Calculated properties

We ran ωB97M-V//r2SCAN+rVV10 on O2 on amorphous SiO2 carrying OSiMe3 and OH at 2.1 and 2.1 per nm², respectively (not dissociated, surface concentration 0.69E14 cm-2) (remark: not checked against measurements; one small patch, and a learned potential made the glass; the surface is metastable, as it has a lower form; at best metastable, as a reacted form is lower in r2SCAN+rVV10) and found that its electronic adsorption energy ΔE_ads, exothermic negative is -0.18 eV.